HfZr2TiO8 [P2], F substituting for O (site 2 of 4), 1 in 32 | r2SCAN+D3(BJ)-ATM (remark: doubtful: it includes the strain energy of another functional's geometry) | substitutional energy: 0.4 eV